DFT (r2SCAN) run on TaNb2C3 [Immm], +1.5% shear strain between [010] and [100] finished: near-Fermi-level density of states (DOS, window half-width ≈ 0.2 eV) = 0.320 states/eV per atom, strain energy E_s = 1.392 meV per atom, tangential stress = 2.682 GPa
DFT (PBE) run on PtCoNi2 [R3m], on the lattice of PtPdNi2 finished: near-Fermi-level density of states (DOS, window half-width ≈ 0.2 eV) = 1.464 states/eV per atom, mean Fermi velocity ⟨v_F⟩ = 2.637 10⁵ m/s, spin polarization around the Fermi energy = -73.98 %, highest spin magnetic moment among all atomic sites = 1.903 μB, direction-averaged ω_p = 5.828 eV, ab-plane unscreened plasma frequency = 6.277 eV
DFT (PBE) run on IrCu3 [R-3m], on the lattice of IrCo3 finished: near-Fermi-level density of states (DOS, window half-width ≈ 0.2 eV) = 0.559 states/eV per atom, mean Fermi velocity ⟨v_F⟩ = 4.813 10⁵ m/s
PBE+D3 run on PbCdSeTe [Amm2] finished: near-Fermi-level density of states (DOS, window half-width ≈ 0.2 eV) = 0.117 states/eV per atom
DFT (PBE) run on TiFeO3 [Cmcm] finished: near-Fermi-level density of states (DOS, window half-width ≈ 0.2 eV) = 0.387 states/eV per atom, spin polarization around the Fermi energy = -99.46 %, highest spin magnetic moment among all atomic sites = 3.606 μB; vs measured: TiFeO3 (R-3): ordered moment 4 μB (for Fe, approximate, neutron diffraction)
DFT (r2SCAN) run on HfCrN2 [P-6m2] (remark: doubtful) finished: near-Fermi-level density of states (DOS, window half-width ≈ 0.2 eV) = 0.369 states/eV per atom
DFT (PBEsol) run on fluorite-type PtSn2 finished: near-Fermi-level density of states (DOS, window half-width ≈ 0.2 eV) = 0.359 states/eV per atom, mean Fermi velocity ⟨v_F⟩ = 8.685 10⁵ m/s, Voigt–Reuss–Hill shear modulus = 27.82 GPa, Hill-averaged Young's modulus = 76.18 GPa, second-order elastic constant C11 = 144.8 GPa, second-order elastic constant C12 = 73.03 GPa
DFT (PBE) run on RuCoAl2 [Fm-3m] (remark: doubtful) finished: near-Fermi-level density of states (DOS, window half-width ≈ 0.2 eV) = 0.497 states/eV per atom
rVV10 run on Ge2V2Te5 [P-3m1] finished: near-Fermi-level density of states (DOS, window half-width ≈ 0.2 eV) = 0.832 states/eV per atom, spin polarization around the Fermi energy = 94.90 %, highest spin magnetic moment among all atomic sites = 2.030 μB
DFT (PBEsol) run on ZnB4Sn [Pmmm], at 16 GPa finished: near-Fermi-level density of states (DOS, window half-width ≈ 0.2 eV) = 0.158 states/eV per atom
DFT (r2SCAN) run on hcp Cd [P63/mmc], at 1.5 GPa finished: near-Fermi-level density of states (DOS, window half-width ≈ 0.2 eV) = 0.201 states/eV per atom, mean Fermi velocity ⟨v_F⟩ = 15.11 10⁵ m/s
r2SCAN+rVV10 run on Ru5Rh [C2/m], +1.6% biaxial strain in the (001) plane finished: near-Fermi-level density of states (DOS, window half-width ≈ 0.2 eV) = 1.059 states/eV per atom
r2SCAN+rVV10 run on ordered TiSi0.5Ge0.5 [C2/m], -1.2% biaxial strain in the (001) plane finished: near-Fermi-level density of states (DOS, window half-width ≈ 0.2 eV) = 0.479 states/eV per atom, mean Fermi velocity ⟨v_F⟩ = 3.597 10⁵ m/s
DFT (LDA) run on NbMoN2 [P-6m2] finished: near-Fermi-level density of states (DOS, window half-width ≈ 0.2 eV) = 0.406 states/eV per atom
DFT (PBEsol) run on BiNb2AsS4 [P-3m1] finished: near-Fermi-level density of states (DOS, window half-width ≈ 0.2 eV) = 0.295 states/eV per atom
DFT (PBE) run on TiCrAlC [P-3m1], +1% biaxial strain in the (0001) plane finished: near-Fermi-level density of states (DOS, window half-width ≈ 0.2 eV) = 0.472 states/eV per atom, strain energy E_s = 2.589 meV per atom, mean in-plane stress (negative in compression) = 3.280 GPa
DFT (PBE) run on Sr2HfNbO6 [P4/mmm] finished: near-Fermi-level density of states (DOS, window half-width ≈ 0.2 eV) = 0.231 states/eV per atom, Voigt–Reuss–Hill shear modulus = 84.12 GPa, Hill-averaged Young's modulus = 215.8 GPa, second-order elastic constant C11 = 332.8 GPa, second-order elastic constant C12 = 78.34 GPa, second-order elastic constant C13 = 86.88 GPa
DFT (r2SCAN) run on WNbSe2Te2 [P3m1] finished: near-Fermi-level density of states (DOS, window half-width ≈ 0.2 eV) = 0.529 states/eV per atom
rVV10 run on HfPtTe4 [P2/m], at 2 GPa finished: near-Fermi-level density of states (DOS, window half-width ≈ 0.2 eV) = 0.408 states/eV per atom
DFT (PBEsol) run on rock-salt TiN [Fm-3m], +1.6% uniaxial strain along [111], other dimensions held finished: near-Fermi-level density of states (DOS, window half-width ≈ 0.2 eV) = 0.415 states/eV per atom, mean Fermi velocity ⟨v_F⟩ = 7.120 10⁵ m/s, strain energy E_s = 3.626 meV per atom, uniaxial tensile stress (negative in compression) = 8.209 GPa
r2SCAN+rVV10 run on PbSiCSn [Pmm2], +1% uniaxial strain along [010] finished: near-Fermi-level density of states (DOS, window half-width ≈ 0.2 eV) = 0.253 states/eV per atom, mean Fermi velocity ⟨v_F⟩ = 9.345 10⁵ m/s
DFT (PBEsol) run on Ga2CO [P3m1], at 7.5 GPa finished: near-Fermi-level density of states (DOS, window half-width ≈ 0.2 eV) = 0.124 states/eV per atom
optB86b-vdW run on SnReS3Se [P3m1], +1.2% uniaxial strain along [0001] finished: near-Fermi-level density of states (DOS, window half-width ≈ 0.2 eV) = 0.508 states/eV per atom
DFT (PBE) run on HfTaC2 [P4/mmm], at 20 GPa finished: near-Fermi-level density of states (DOS, window half-width ≈ 0.2 eV) = 0.259 states/eV per atom